InSe(0001) (P-6m2)/zircon-type CaCrO4(100) interface | r²SCAN+rVV10 | work of interfacial separation: 0.268 J/m2 | shortest nearest-neighbour distance across the interface: 3.03 Å | interface dipole Δ: -0.0318 eV
P42/mnm CoF2(101) on P-3m1 Mg3Sb2(01-11), fit 4 | r²SCAN+rVV10 with HSE06 band edges | valence band offset ΔE_v (positive if lower in Mg3Sb2): -3.13 eV | conduction band offset ΔE_c (positive if lower in Mg3Sb2): 1.32 eV